Calculated properties

Calculations on a neutral V(Hg) center (next to 1 S and 3 Se) in orthorhombic Hg4SSe3 (Pmm2) (relative to the pure elements, supercell of 32 atoms) with PET-OMat-S+D3(BJ) (machine-learned potential) yield a formation energy E_f of 1.7 eV.
Calculations on a neutral Xe(i) center in cubic Yb4Bi3 (I-43d) (Yb-rich environment, 28 atoms per supercell) with PBEsol (remark: doubtful) yield a formation energy E_f of 6.0 eV.
Calculations on a neutral V(Si) center (site 2 of 5) in orthorhombic Si5C7 (Pmm2) (Si-rich environment, 48 atoms per supercell) with LDA (remark: doubtful: it includes the strain energy of another functional's geometry) yield a formation energy E_f of -0.4 eV.
Calculations on a neutral Ge(Sn) center (4-fold site) in tetragonal La2Ir4Sn3Ge (P-4m2) (relative to the pure elements, supercell of 30 atoms) with SevenNet-l3i5 (machine-learned potential) yield a formation energy E_f of -0.7 eV.
With r2SCAN+SOC, we obtain for a neutral V(Rh) center in tetragonal CaLaRh2 (P4/mmm) (relative to the pure elements, supercell of 32 atoms) (remark: doubtful: it includes the strain energy of another functional's geometry) a formation energy E_f of 0.6 eV.
With SevenNet-0 (machine-learned potential), we obtain for a neutral Ni(Cu) center (site 1 of 2) in tetragonal Zr2RhNiCu2In2 (P-4m2) (relative to the pure elements, supercell of 32 atoms) (remark: doubtful: it relaxed to a cell whose proportions differ from the given one's by over 8%) a formation energy E_f of -0.5 eV.
Calculations on a neutral Ta vacancy in TaSn2S3Se3 (P3m1) (36-atom cell, from the pure elements) with r2SCAN (remark: doubtful: it includes the strain energy of another functional's geometry) yield a formation energy E_f of 3.1 eV.
Calculations on a neutral Se(i) center in monoclinic LiHSe (lithium hydrogen selenide) (Cc) (relative to the pure elements, supercell of 72 atoms) with HSE06 yield a formation energy E_f of 0.9 eV.
With PBEsol, we obtain for a neutral Al(Ru) center (next to 8 Al, 1 Co and 5 Ru) in tetragonal Ru2CoCu2Al5 (P4mm) (relative to the pure elements, supercell of 40 atoms) a formation energy E_f of 0.5 eV.
Calculations on a neutral Pd vacancy (site 4 of 5) in Mg3Pd12Al (P4/mmm) (32-atom cell, from the pure elements) with r2SCAN+SOC (remark: doubtful: it includes the strain energy of another functional's geometry) yield a formation energy E_f of 1.2 eV.
Calculations on a neutral Mn-on-Ge antisite in MnPt7Ge2Bi2 (I4/mmm) (24-atom cell, from the pure elements) with MACE-MPA-0 (machine-learned potential) yield a formation energy E_f of 1.6 eV.
Calculations on a neutral V(Al) center (site 5 of 9) in triclinic Pt4NiCuAl9 (P1) (relative to the pure elements, supercell of 45 atoms) with PBEsol yield a formation energy E_f of 2.5 eV.
With HSE06, we obtain for a neutral Co vacancy in FeCo8S8 (Fm-3m) (34-atom cell, from the pure elements) (remark: doubtful: it includes the strain energy of another functional's geometry) a formation energy E_f of 0.2 eV.
Calculations on a neutral Ta vacancy (8-fold site) in Ta8Cr (I4/mmm) (27-atom cell, Ta-rich) with TM (remark: doubtful: it includes the strain energy of another functional's geometry) yield a formation energy E_f of 3.2 eV.
With r2SCAN, we obtain for a neutral Zn vacancy (site 5 of 6) in MgZn3S4 (P3m1) (48-atom cell, from the pure elements) (remark: doubtful: it includes the strain energy of another functional's geometry) a formation energy E_f of 4.7 eV.
Calculations on a neutral Al-on-Fe antisite (site 4 of 4) in TaNb2Fe8Al (P3m1) (36-atom cell, from the pure elements) with r2SCAN yield a formation energy E_f of -0.4 eV.
With r2SCAN, we obtain for a neutral V(As) center (site 2 of 5) in orthorhombic GaAl5PAs5 (Pmm2) (relative to the pure elements, supercell of 24 atoms) a formation energy E_f of 4.0 eV.
Calculations on a neutral V(Ca) center (site 2 of 2) in tetragonal Ca8As5P (I-4) (relative to the pure elements, supercell of 28 atoms) with HSE06 (remark: doubtful: it includes the strain energy of another functional's geometry) yield a formation energy E_f of 1.8 eV.
With PBEsol, we obtain for a neutral Mn(Ir) center in tetragonal BaMnIrAs2 (I-4m2) (relative to the pure elements, supercell of 25 atoms) (remark: not the ground state; doubtful) a formation energy E_f of 0.0 eV.
Calculations on a neutral Si vacancy (site 3 of 4) in Sn2Si4C3Ge3 (Pm) (24-atom cell, from the pure elements) with vdW-DF2 (remark: doubtful: it includes the strain energy of another functional's geometry) yield a formation energy E_f of -1.2 eV.
Calculations on a neutral Y vacancy in LaYRu2Zn (Imm2) (30-atom cell, from the pure elements) with MACE-MPA-0 (machine-learned potential) yield a formation energy E_f of 2.9 eV.
Calculations on a neutral V(Zn) center (site 3 of 3) in tetragonal CaZn11 (I41/amd) (Ca-rich environment, 24 atoms per supercell) with LDA (remark: doubtful: it includes the strain energy of another functional's geometry) yield a formation energy E_f of 1.4 eV.
Calculations on a neutral V(Se) center in a sheet of Ge2SSe (relative to the pure elements, supercell of 32 atoms) with HSE06 (remark: doubtful: it includes the strain energy of another functional's geometry) yield a formation energy E_f of 2.1 eV.
With r2SCAN+D3(BJ), we obtain for a neutral Mg(Ge) center in monoclinic MgGeP2O8 (C2/m) (relative to the pure elements, supercell of 48 atoms) a formation energy E_f of 0.6 eV.